r²SCAN on r²SCAN+rVV10 geometries gives the 2H polytype of MoSe₂ (P63/mmc) with fluorine replacing 6.25% of the selenium (2.0×10²¹ dopant atoms per cm³) (bulk layered host, neutral dopants in periodic supercell geometry, lattice held at undoped r2SCAN+rVV10 values, site sym. m, w/o SOC) (remark: not checked against measurements; another form is close in energy, and other methods may prefer it) a K→H conduction valley energy at fraction 0.25 relative to the conduction band edge (undoped host) of 0.179 eV, a change on doping in the energy of the conduction valley at 0.25 of the way from K to H relative to the band edge of 0.005 eV, a depth of the valence valley at K below the valence band edge in the undoped host of 0.322 eV and a Δ(E_VBM − E_K) of the valence valley at K on doping of -0.002 eV.